Computed values

| Compound | Symmetry | Case | Theory | Result |
|---|---|---|---|---|
| Heusler Ir2MnAl | Fm-3m | - | r2SCAN meta-GGA | energy of formation -0.75 eV per atom |
| SrI2 (01-13) | P-3m1, No. 164 | - | r²SCAN+rVV10 | surface energy 0.19 J/m² |
| SrCoSi | P4/nmm | - | DFT (PBEsol) | shear modulus 31 GPa; Young's modulus 73 GPa |
| Cs5Pd7Sc5Te19 | P3m1, No. 156 | - | r²SCAN+rVV10 | volume 29.5 Å³ per atom |
| LuZnBe(PO4)F4 | I-4m2, No. 119 | - | r²SCAN+U, scaled to measurement | energy of Mn²⁺'s emission from r2SCAN+U 2.62 eV |
| Fe3Co4Si | Im-3m, No. 229 | - | r2SCAN meta-GGA | energy of formation -0.29 eV per atom |
| LaNi2Ru3 | P6/mmm | (10-10) surface | r2SCAN meta-GGA | surface energy 1.94 J/m² |
| KYPt2 | P4/mmm, No. 123 | - | r2SCAN meta-GGA | energy of formation -0.72 eV per atom |